First-principles data

Task: estimate the r²SCAN-D4/SMD//B3LYP-D4 result for Ge–Sn bond oxidation in GeF3-SnH3 (GeSn cluster model) by aqueous H2O2 (explicit solvation by 3 extra waters, 1 molar etchant, oxidation in more than one elementary step) (remark: this method missed its lab check; the change with temperature is unreliable).
Answer: log10 of the Eyring rate per bond in s⁻¹ (80 °C, 1 mol/L of etchant) 0.7

Task: estimate the r²SCAN+rVV10 on rescaled rev-vdW-DF2 geometries result for a substitutional Pt impurity at a lattice site 5.4 Å beneath the (100) surface of Cu (remark: the same calculation in rev-vdW-DF2 missed its lab check on pure metals).
Answer: substitution energy (Pt taken from solid Pt, Cu returned to solid Cu) -0.62 eV

Q: What does DD-r²SCAN give for a vacancy of Si in β-Si3N4 (P63/m) (in its lowest form at each charge) (remark: not checked against measurements)?
A: The lowest principal value of the elastic dipole (positive if it expands the crystal) (charge -2, Fermi level at the valence band top) is -10.7 eV, the middle principal value of the elastic dipole (positive if it expands the crystal) (charge -2, Fermi level at the valence band top) is 0.7 eV and the highest principal value of the elastic dipole (positive if it expands the crystal) (charge -2, Fermi level at the valence band top) is 4.8 eV.

Q: What does r²SCAN+rVV10 give for Al in place of Hf at the 180° domain wall on (100) in polar orthorhombic (Pca21) Hf0.5Zr0.5O2 (with the tetragonal pattern reversed and the polar layers in register, cations ordered in planes that alternate along c, charge -1, defect at (0, 0, 0) of the non-polar parent's cell, one defect per 51 Å² of wall, wall moving with oxygen crossing the cation plane) (remark: not checked against measurements; the wall slides freely from some places; uncorrected for its images' field, which can attract the wall)?
A: The highest overall climb for the wall to pass the defect (easier direction) is 0.383 eV and the highest overall climb for the wall to pass the defect (harder direction) is 0.540 eV.